Calculated properties

compound & symmetry & theory & remark & formation energy [eV per atom] & experimental value \\
\hline
hexagonal Mg3Zr4 & #176 & GGA-PBEsol & - & 0.03 & - \\
monoclinic Cs6AlSb3 & #11 & r²SCAN & - & -0.61 & - \\
monoclinic Y6AsSe5 & #12 & GAM & doubtful: it includes the strain energy of another functional's geometry & -1.16 & - \\
B20 chromium monogermanide & #198 & SevenNet-0 (machine-learned potential) & - & -0.08 & - \\
monoclinic Pd4Cu3In2 & #12 & r²SCAN & - & -0.34 & - \\
chalcopyrite zinc silicon arsenide & - & DFT-LDA & doubtful: it includes the strain energy of another functional's geometry & -0.17 & formation enthalpy = -92.9 kJ/mol \\
tetragonal CaNi4Sn6 & #121 & optB88-vdW & doubtful: it includes the strain energy of another functional's geometry & -0.18 & - \\
monoclinic Au8Sn2SiGeSb4 & #12 & optB88-vdW & doubtful: it includes the strain energy of another functional's geometry & 0.09 & - \\
rhombohedral Pt2PdSi4 & #166 & GGA-PBEsol & - & -0.54 & - \\
triclinic LaY3Cu4S4Te4 & #1 & PET-MAD-S 1.6+D3(BJ) (machine-learned potential) & - & -1.45 & - \\
cubic Mg2Pt6B & #225 & HSE & doubtful: it includes the strain energy of another functional's geometry & -0.81 & - \\
orthorhombic Pd2Al & #62 & GGA-PBEsol & - & -0.84 & - \\
tetragonal Cs3Ag2Cl3Br2 & #139 & PET-OMat-S (machine-learned potential) & - & -1.45 & - \\
triclinic PtPd3Te2Se6 & #1 & rev-vdW-DF2 & - & -0.31 & - \\
RhCo & I41/amd & GGA-PBEsol & - & 0.08 & - \\
karrooite (magnesium dititanate) & - & r²SCAN-L & doubtful: it includes the strain energy of another functional's geometry & -3.21 & formation enthalpy = -2508.1 kJ/mol (298 K) \\